{"compound": "gas-phase dissociative electron attachment e⁻ + MoOCl(OEt) → MoO(OEt)⁻ + Cl", "method": "B2GP-PLYP-D3(BJ)//ωB97X-D3(BJ)", "remark": "not checked against measurements", "thermodynamic threshold energy at 0 K [eV]": 3.45}
{"compound": "gas-phase electron-impact dissociative ionization e + HfCl(OH)3 → Hf(OH)3⁺ + Cl + 2e", "method": "r2SCAN-D4//ωB97X-D3(BJ)", "remark": "not checked against measurements", "thermodynamic threshold energy at 0 K [eV]": 11.82}
{"compound": "gas-phase ion-pair dissociation e⁻ + SiH2ClI → SiH2I⁺ + Cl⁻ + e⁻", "method": "PBE0-D3(BJ)//ωB97X-D3(BJ)", "remark": "not checked against measurements", "thermodynamic threshold energy at 0 K [eV]": 8.70}
{"compound": "formation of the C2H2⁺/F⁻ ion pair in electron collisions with free CHF=CH molecules", "system": "parent molecule: 2-fluorovinyl radical", "method": "r2SCAN-D4//ωB97X-D3(BJ)", "remark": "not checked against measurements", "thermodynamic threshold energy at 0 K [eV]": 10.12}
{"compound": "the gas-phase ion-pair formation e⁻ + SnMe2(NH2)2 → SnMe2(NH2)⁺ + NH2⁻ + e⁻", "method": "B2GP-PLYP-D3(BJ)//ωB97X-D3(BJ)", "remark": "not checked against measurements", "thermodynamic threshold energy at 0 K [eV]": 8.69}
{"compound": "gas-phase electron-impact dissociative ionization e + BOI → BI⁺ + O + 2e", "method": "CCSD(T)//ωB97X-D3(BJ)", "remark": "not checked against measurements", "thermodynamic threshold energy at 0 K [eV]": 17.62}
{"compound": "the gas-phase dissociative ionization e⁻ + Cr(PF3)3 → Cr(PF3)2 + PF3⁺ + 2 e⁻", "method": "PBE0-D3(BJ)//ωB97X-D3(BJ)", "remark": "not checked against measurements; a ground state's spin is unsure", "thermodynamic threshold energy at 0 K [eV]": 12.35}
{"compound": "gas-phase ion-pair formation e⁻ + Et2S2 → CH3CH2S⁺ (rearranged) + CH3CH2S⁻ + e⁻", "system": "parent molecule: diethyl disulfide", "method": "r2SCAN-D4//ωB97X-D3(BJ)", "remark": "not checked against measurements", "thermodynamic threshold energy at 0 K [eV]": 8.05}